Simulation summary

Calculations on the gas-phase silylation Ru(CH2CHCH2)2(cod) + Si2H6 → Ru(CH2CHCH2)(SiH3)(cod) + SiH3CH2CHCH2 (cod: 1,5-cyclooctadiene) with ωB97X-D3(BJ) yield a molar activation entropy from infinitely separated reactants along the singlet reaction path at 1 bar and 298 K of -153.2 J/(mol K) and a ZPE(TS) − ΣZPE(isolated reactants) for the singlet path of 2.4 kJ mol⁻¹.
With ωB97X-D3(BJ), we obtain for the gas-phase ligand-exchange reaction Ga(C2H5)3 + GeH4 → GaH(C2H5)2 + GeH3CH2CH3 a molar activation entropy from infinitely separated reactants along the singlet reaction path at 1 bar and 298 K of -172.6 J/(mol K) and a ZPE(TS) − ΣZPE(isolated reactants) for the singlet path of 11.5 kJ mol⁻¹.
Calculations on the gas-phase reaction MoF5 + N2H4 → Mo(NH2NH)F4 + HF with ωB97X-D3(BJ) yield an entropy of the doublet transition state relative to the separated reactants at 298 K and 1 bar of -189.8 J/(mol K) and a zero-point vibrational energy contribution to the enthalpy of activation from separated reactants along the doublet path of -1.2 kJ mol⁻¹.
With ωB97X-D3(BJ), we obtain for the gas-phase abstraction Cu(P(CH3)3)(acac) + OH → Cu(CH3C(O)CHC(CH2)O)(P(CH3)3) + H2O (acac: acetylacetonate) an entropy of the doublet transition state relative to the separated reactants at 298 K and 1 bar of -141.1 J/(mol K) and a zero-point vibrational energy contribution to the enthalpy of activation from separated reactants along the doublet path of -4.8 kJ mol⁻¹.
Calculations on the gas-phase protolysis RuF5 + HN(CH3)2 → Ru(N(CH3)2)F4 + HF with ωB97X-D3(BJ) (remark: spin-contaminated) yield an entropy of the doublet transition state relative to the separated reactants at 298 K and 1 bar of -178.2 J/(mol K) and a zero-point vibrational energy contribution to the enthalpy of activation from separated reactants along the doublet path of -7.4 kJ mol⁻¹.
With ωB97X-D3(BJ), we obtain for the gas-phase silylation Hf(N(CH3)2)3Cp + SiH4 → Hf(N(CH3)2)2(SiH3)Cp + HN(CH3)2 a molar activation entropy from infinitely separated reactants along the singlet reaction path at 1 bar and 298 K of -158.8 J/(mol K) and a ZPE(TS) − ΣZPE(isolated reactants) for the singlet path of 11.4 kJ mol⁻¹.
Calculations on the gas-phase reaction SiF3NH2 + NH3 → SiF2(NH2)2 + HF with ωB97X-D3(BJ) yield a molar activation entropy from infinitely separated reactants along the singlet reaction path at 1 bar and 298 K of -167.1 J/(mol K) and a ZPE(TS) − ΣZPE(isolated reactants) for the singlet path of 3.7 kJ mol⁻¹.
Calculations on the gas-phase protolysis TaBr5 + (CH3)3CNH2 → Ta((CH3)3CNH)Br4 + HBr with ωB97X-D3(BJ) yield a molar activation entropy from infinitely separated reactants along the singlet reaction path at 1 bar and 298 K of -180.6 J/(mol K) and a ZPE(TS) − ΣZPE(isolated reactants) for the singlet path of -10.5 kJ mol⁻¹.
Calculations on the vapor-phase conversion of Pt(CH3)2(CO) and N2O to PtO(CH3)2(CO) and N2 via oxygen transfer with ωB97X-D3(BJ) yield a molar activation entropy from infinitely separated reactants along the singlet reaction path at 1 bar and 298 K of -133.9 J/(mol K) and a ZPE(TS) − ΣZPE(isolated reactants) for the singlet path of -6.2 kJ mol⁻¹.
Calculations on the gas-phase abstraction W((CH3)3CN)2(N(CH3)2)2 + H → W((CH3)3CN)2(CH3NCH2)(N(CH3)2) + H2 with ωB97X-D3(BJ) yield an entropy of the doublet transition state relative to the separated reactants at 298 K and 1 bar of -90.5 J/(mol K) and a zero-point vibrational energy contribution to the enthalpy of activation from separated reactants along the doublet path of -5.6 kJ mol⁻¹.
With ωB97X-D3(BJ), we obtain for the gas-phase ligand-exchange reaction AlH2(CH3) + SiH4 → AlH3 + SiH3CH3 a molar activation entropy from infinitely separated reactants along the singlet reaction path at 1 bar and 298 K of -155.3 J/(mol K) and a ZPE(TS) − ΣZPE(isolated reactants) for the singlet path of 14.6 kJ mol⁻¹.
With ωB97X-D3(BJ), we obtain for IrCl(CO)3 + CH3OH → IrH(CH3O)Cl(CO)3 (gas phase, oxidative addition) a molar activation entropy from infinitely separated reactants along the singlet reaction path at 1 bar and 298 K of -153.9 J/(mol K) and a ZPE(TS) − ΣZPE(isolated reactants) for the singlet path of -8.9 kJ mol⁻¹.
Calculations on the gas-phase ligand exchange CuI + SiCl4 → CuCl + SiCl3I with ωB97X-D3(BJ) yield a molar activation entropy from infinitely separated reactants along the singlet reaction path at 1 bar and 298 K of -143.5 J/(mol K) and a ZPE(TS) − ΣZPE(isolated reactants) for the singlet path of 1.2 kJ mol⁻¹.
With ωB97X-D3(BJ), we obtain for the gas-phase protolysis Cu(P(CH3)3)Cp + CH3OH → Cu(P(CH3)3)(CH3O) + CpH a molar activation entropy from infinitely separated reactants along the singlet reaction path at 1 bar and 298 K of -167.3 J/(mol K) and a ZPE(TS) − ΣZPE(isolated reactants) for the singlet path of -8.0 kJ mol⁻¹.
With ωB97X-D3(BJ), we obtain for the gas-phase reaction TaBr4I + HI → TaBr3I2 + HBr a molar activation entropy from infinitely separated reactants along the singlet reaction path at 1 bar and 298 K of -155.8 J/(mol K) and a ZPE(TS) − ΣZPE(isolated reactants) for the singlet path of -3.5 kJ mol⁻¹.
Calculations on the gas-phase ligand exchange NbBr5 + SiH2Cl2 → NbHBr4 + SiHBrCl2 with ωB97X-D3(BJ) yield a molar activation entropy from infinitely separated reactants along the singlet reaction path at 1 bar and 298 K of -181.0 J/(mol K) and a ZPE(TS) − ΣZPE(isolated reactants) for the singlet path of 3.0 kJ mol⁻¹.